With r2SCAN+SOC, we obtain for tetragonal ordered Rb0.5K0.5N3 (space group I422, #97) a valence spin splitting of 0.00 meV and a conduction spin splitting of 0.00 meV.